- Ti3Co3GeSi2 (P-6): PBEsol electronic density of states near the Fermi level (within about 0.2 eV) 0.770 states/eV per atom
- NiS (P42/m): r2SCAN (remark: doubtful) electronic density of states near the Fermi level (within about 0.4 eV) 0.295 states/eV per atom